First-principles data

## ordered Mg0.25Hg0.25Zn0.5Te (space group Amm2), -2% biaxial strain in the (010) plane
HSE06 results
calculated Eg (direct): 1.382 eV
strain energy: 6.499 meV atom⁻¹
avg. in-plane stress (+ = tension): -1.613 GPa

## Al6 As5 N1 (space group R3)
MACE-MPA-0 (machine-learned potential) results
bulk modulus B: 77 GPa